compound; system; method; remark; result
amorphous HfO2 with 6.7 OH groups/nm²; "surface Hf atom (bonded to 6 O, and to N of the adsorbate; 1.5 Å below the adsorbate-free surface's top heavy atom) beside reacted Al(NMe2)3 (turned into C6H19AlN3 (with H from the slab, on Hf and O)), coverage 0.84 per nm²"; PBEsol ΔSCF on r2SCAN+rVV10 geometries; "its lab check passed, but had no case like this; one small patch, and a learned potential made the glass; other products may be lower; less sure for a transition metal in a compound"; E_B(Hf 4f7/2) − E_B(substrate Hf 4f7/2) 0.52 eV
amorphous SiO2 (OSiMe3: 2.1 nm⁻², OH: 2.1 nm⁻²); Hf atom (bonded to 4 F, and to 2 O of the surface) of intact adsorbed HfF4, coverage 0.69 per nm²; HSE06 ΔSCF on r2SCAN+rVV10 geometries; "not checked against measurements; one small patch, and a learned potential made the glass; the surface is metastable, as it has a lower form; less sure for a transition metal in a compound"; Hf 4f7/2 binding energy shift relative to Hf bonded to 4 F in gas-phase HfF4 -2.70 eV
(0001) surface of β-Si3N4 with NH2 and NH coverages of 6.0 and 6.0 nm⁻²; "Hf atom (in Cl3H5HfN3Ti; bonded to 3 N, and to 3 N of the surface) of the adsorbed product of the step Hf-N-H* + TiCl4 → Hf-N-TiCl3* + HCl (earlier: HfCl4 binds at N-H and loses Cl as HCl, then NH3 replaces the grafted group's Cl with NH2, releasing HCl (three times)), coverage 0.67 per nm²"; HSE06 ΔSCF on r2SCAN+rVV10 geometries; "not checked against measurements; the product may have lower forms; less sure for a transition metal in a compound"; Hf 4f7/2 binding energy shift relative to Hf bonded to 4 Cl in gas-phase HfCl4 -4.76 eV